Simulation summary

BaMg2Tl (110) (#225), t_film = 5.4 Å by PET-OMat-S (machine-learned potential) → surface formation energy 0.28 J m⁻²
C14 ZrAl2 (10-10), t_film = 13.7 Å by DFT-r2SCAN → surface formation energy 1.79 J m⁻²